PBEsol+DMFT gives NbGeP (P4/nmm) a largest lasting moment of a d shell in the paramagnet of 0.072 μB, a largest instantaneous moment of a d shell of 1.704 μB and a mass enhancement of the quasiparticles of 1.058.
PBEsol+DMFT gives RuRh (Pm-3m) a largest lasting moment of a d shell in the paramagnet of 0.495 μB, a largest instantaneous moment of a d shell of 1.707 μB and a mass enhancement of the quasiparticles of 1.486.